SrMg₂PAs (space group I4mm, no. 107) was studied in DFT (LDA), where its hole effective mass (harmonic mean over directions) equals 0.412 mₑ.
Within DFT-r2SCAN, In₃GaAl₂As₆ (space group P3m1, no. 156) is found to have a hole effective mass (harmonic mean over directions) of 0.158 mₑ.
KRbNa₂S₂ (space group P4mm, no. 99) was studied in AM05 (remark: doubtful), where its hole effective mass (harmonic mean over directions) equals 1.461 mₑ.
Mg2GeSiN4 (space group I-4) was studied in DFT-r2SCAN (remark: doubtful), where its hole effective mass (harmonic mean over directions) equals 1.403 mₑ.